Calculated properties

LDA run on BaCuSi (P-6m2), (11-20) facet, 10.3 Å film (remark: doubtful: it includes the strain energy of another functional's geometry) finished: surface energy γ = 0.9 J m⁻²
mBEEF run on La6Co2Ni (P-31m), (11-20) facet, 10.3 Å film (remark: doubtful: it includes the strain energy of another functional's geometry) finished: surface energy γ = 0.7 J m⁻²
PBEsol run on InSbO3 (R3m), (11-20) facet, 8.9 Å film finished: surface energy γ = 0.9 J m⁻²
r2SCAN run on CsBeF3 (P2_12_12_1), (100) facet, 7.2 Å film finished: surface energy γ = 0.3 J m⁻²
HSE06 run on GaAl4N2P3 (I-4m2), (100) facet, 7.2 Å film (remark: doubtful: it includes the strain energy of another functional's geometry) finished: surface energy γ = 0.9 J m⁻²
HISS+SOC run on Na2Li2PbSb2 (R-3m), (10-11) surface, 8.4 Å film (remark: doubtful: it includes the strain energy of another functional's geometry) finished: surface energy γ = 0.5 J m⁻²
HSE06 run on HfZrNb2Si2 (I4mm), (100) surface, 5.7 Å film (remark: doubtful: it includes the strain energy of another functional's geometry) finished: surface energy γ = 2.6 J m⁻²
HSE06 run on CaPt2 (P6_3/mmc), (10-10) facet, 4.6 Å film (remark: doubtful: it includes the strain energy of another functional's geometry) finished: surface energy γ = 1.3 J m⁻²
MACE-MPA-0 (machine-learned potential) run on Ga4BP4Sb (R3m), (11-20) facet, 3.8 Å film finished: surface energy γ = 0.4 J m⁻²
HSE06 run on Ag4In5 (C2/m), (100) surface, 10.0 Å film (remark: doubtful: it includes the strain energy of another functional's geometry) finished: surface energy γ = 0.4 J m⁻²
HSE06 run on WAlO4 (Cmmm), (100) facet, 15.9 Å film (remark: doubtful: it includes the strain energy of another functional's geometry) finished: surface energy γ = 2.3 J m⁻²
MACE-MPA-0 (machine-learned potential) run on K4ZnSb2 (R-3m), (11-20) facet, 11.9 Å film finished: surface energy γ = 0.2 J m⁻²
HSE06 run on K2VCl3F (Immm), (010) facet, 4.9 Å film (remark: not the ground state) finished: surface energy γ = 0.2 J m⁻²
MACE-MPA-0 (machine-learned potential) run on TaRhP (Pnma), (010) surface, 5.6 Å film finished: surface energy γ = 1.9 J m⁻²
MACE-MPA-0 (machine-learned potential) run on Ba2Mn3As2O2 (I4/mmm), (100) facet, 5.9 Å film (remark: not the ground state) finished: surface energy γ = 0.5 J m⁻²
HSE03 run on Hf2Zr2NbN5 (I4mm), (110) surface, 6.7 Å film (remark: doubtful: it includes the strain energy of another functional's geometry) finished: surface energy γ = 1.5 J m⁻²
PBEsol run on NbPtGe (P-6m2), (11-20) facet, 6.5 Å film finished: surface energy γ = 1.8 J m⁻²
r²SCAN+SOC run on ScZr4N5 (I4/m), (110) facet, 5.1 Å film (remark: doubtful: it includes the strain energy of another functional's geometry) finished: surface energy γ = 2.3 J m⁻²
rMS-RPBEl run on LaTlSSe (R3m), (11-20) facet, 6.4 Å film (remark: doubtful: it includes the strain energy of another functional's geometry) finished: surface energy γ = 0.5 J m⁻²
PBEsol run on ScZr2Zn5 (I4/mmm), (100) surface, 4.4 Å film finished: surface energy γ = 1.6 J m⁻²
PBEsol run on Sc4PtNi2Au (R-3m), (11-20) facet, 11.4 Å film finished: surface energy γ = 1.4 J m⁻²
LDA (VWN) run on Pt2Cu3 (P4_2/m), (110) facet, 8.2 Å film (remark: doubtful: it includes the strain energy of another functional's geometry) finished: surface energy γ = 2.4 J m⁻²
SCAN+rVV10 run on Sr2Pd4As3 (I-4m2), (100) facet, 6.4 Å film (remark: doubtful: it includes the strain energy of another functional's geometry) finished: surface energy γ = 1.2 J m⁻²
r²SCAN+SOC run on Pb2CdSTe2 (P-3m1), (11-20) surface, 10.8 Å film (remark: doubtful: it includes the strain energy of another functional's geometry) finished: surface energy γ = 0.2 J m⁻²